## (102) BiIn<sub>2</sub>As surface (I-42d, No. 122)
r2SCAN results
surface energy γ: 0.42 J/m²

## (111) SnZr<sub>3</sub>O<sub>8</sub> surface (P1, No. 1)
r2SCAN results
surface energy γ: 1.39 J/m²